Simulation summary

GW (G₀W₀@r²SCAN) gives cubic TiFeIrAl (space group #216) a computed smallest direct band-gap energy E$_{g}$,dir of 0.60 eV, a QP renormalization factor Z$_{VBM}$ of 0.72, a computed band-gap energy (incl. SOC) of 0.51 eV and a computed minimum direct band gap with spin-orbit coupling of 0.58 eV. r²SCAN with HSE06 band edges gives Cl on O's site in Bi12TiO20 (space group I23) (site 8c at 0.19 0.19 0.19) a N$_{unpaired}$ (q = +1) of 0.00, a N$_{unpaired}$ (q = 0) of 1 and a N$_{unpaired}$ (q = -1) of 0.00.